Simulation summary

We ran LAK on r2SCAN geometries on a Ga atom (bonded to 4 O; 3.77 Å from the defect) at an O vacancy (charge +2; the missing O was bonded to 1 In and 2 Zn; nearest metals In at 2.2 Å, Zn at 2.4 Å, Zn at 2.5 Å, Ga at 2.7 Å and Ga at 2.8 Å) in a-InGaZnO4 (remark: such values missed their lab check; a learned potential made the glass) and found that its quadrupole coupling C_Q of ⁷¹Ga is -10.3 MHz.
We ran PBE0-D3(BJ)//ωB97X-D3(BJ) on the gas-phase dissociative ionization e⁻ + AsMe2(iPr) → AsMe2 + iPr⁺ + 2 e⁻ (remark: not checked against measurements) and found that its thermochemical threshold energy at 0 K is 9.80 eV.
We ran r2SCAN on substitutional bromine on the silicon site in B20 RuSi and found that its distance from the Br atom to its nearest neighbour, Ru (charge +1) is 2.39 Å, its displacement of the Br atom from the lattice site (charge +1) is 0.09 Å, its distance from the Br atom to its nearest neighbour, Ru (charge 0) is 2.39 Å and its displacement of the Br atom from the lattice site (charge 0) is 0.12 Å.
We ran r2SCAN on the magnesium–vacancy complex (Mg_Al–Va_Al) in wurtzite AlN (ground-state structure at each charge state q) (remark: the pair may not be bound; not checked against measurements) and found that its relaxation volume (charge -2, Fermi level at the valence band top) is 9.1 Å³, its relaxation volume (charge -2, Fermi level at the conduction band bottom) is -4.4 Å³, its slope of the formation energy with tensile biaxial strain in the (001) plane (charge -2, Fermi level at the valence band top) is -454 meV/%, its slope of the formation energy with tensile strain under uniaxial stress along [100] (charge -2, Fermi level at the valence band top, minimum over orientations) is -187 meV/% and its slope of the formation energy with tensile strain under uniaxial stress along [100] (charge -2, Fermi level at the valence band top, maximum over orientations) is -150 meV/%.
We ran r2SCAN on an In atom (bonded to 5 O; 3.66 Å from the defect) at an O vacancy (charge 0; the missing O was bonded to 1 In, 1 Ga and 1 Zn; nearest metals Ga at 1.7 Å, In at 1.8 Å, Zn at 2.5 Å, Zn at 3.3 Å and Zn at 3.5 Å) in amorphous In-Ga-Zn-O (In:Ga:Zn = 1:3:6) (remark: such values missed their lab check, which had only other elements; a learned potential made the glass) and found that its quadrupole coupling C_Q of ¹¹⁵In is 217 MHz and its field-gradient asymmetry η is 0.32.
When an O vacancy near the interface of SiO2 on Si0.75Ge0.25(110) strained to Si (2.6 Å into the amorphous SiO2 from interface 2, at a site bonded to 2 Si) is calculated with HSE06 (remark: one site in one model; this method missed its lab check), the isotropic Si-29 hyperfine coupling of the atom with the most spin (charge state +1) is -1100.6 MHz.
When the reaction Ir(acac)3* + O* → Ir(CH3C(O)CC(CH3)O)(acac)2* + OH* on Ir(111) precovered with 5.0 O per nm² (1.61 nm² cell, acac: acetylacetonate) is calculated with rev-vdW-DF2 (remark: the barrier may be too high, as the path starts above the reactants' lowest state), the C-H distance in the transition state (breaking bond) is 1.27 Å, the H-O distance in the transition state (forming bond) is 1.31 Å, the magnitude of the transition state's imaginary frequency (rigid slab) is 945 cm-1, the net Bader charge on the adsorbate in the transition state is -0.48 e and the zero-point correction to the forward barrier is -0.15 eV.
We ran RPBE//rev-vdW-DF2 on the reaction Rh(acac)3* → Rh(acac)2* + acac* on Rh(111) precovered with 2.5 CH3 per nm² (1.57 nm² cell, acac: acetylacetonate) (remark: the layer rearranges into a higher form than its reference, and a lower one may exist; the search may have missed a lower arrangement of the layer; DFT didn't follow the whole path; the saddle is mainly another motion than the bond's breaking; the clean surface's value is doubtful) and found that its energy of the transition state less that on the clean surface, both relative to the gas is 0.45 eV.